First-principles data

* MgSb2 (P21/m), (010) surface, 4.0 Å film: DFT-PBEsol near-Fermi-level density of states (DOS, window half-width ≈ 0.2 eV) 0.454 states/eV per atom